Computed values

F at the Σ7 (321)[-111] symmetric tilt grain boundary in fcc Rh, one solute atom per 0.81 nm²
functional: PBEsol
remark: the same calculation in r2SCAN missed its lab check
min E_seg vs. substitutional solute in bulk Rh (E_seg < 0: segregation favored): -1.46 eV

Al at the coincidence interface of Rh(111) with N-terminated TiN(111), one solute atom per 1.00 nm², matched at 16:13 surface cells, rotated by 13.9°, TiN strained by -0.4% and -0.4%
functional: r²SCAN
remark: not checked against measurements; an idealized interface, with no sites tried inside the TiN
min E_seg vs. substitutional solute in bulk Rh (E_seg < 0: segregation favored): -0.26 eV

F at the Rh(111)/TaN(0001) coincidence interface with N-terminated WC-type TaN, one solute atom per 1.00 nm², with TaN strained 1.5% and 1.5% to fit a 16:13 surface-cell match at 13.9° rotation
functional: PBEsol
remark: not checked against measurements; an idealized interface, with no sites tried inside the TaN
min E_seg vs. substitutional solute in bulk Rh (E_seg < 0: segregation favored): -1.83 eV

Rh(111)/Si-terminated 3C-SiC(111) coincidence interface containing Al, one solute atom per 0.75 nm², with SiC strained 0.7% and 0.7% to fit a 4:3 surface-cell match at 30° rotation
functional: RPBE
remark: not checked against measurements; an idealized interface, with no sites tried inside the SiC
min E_seg vs. substitutional solute in bulk Rh (E_seg < 0: segregation favored): -0.07 eV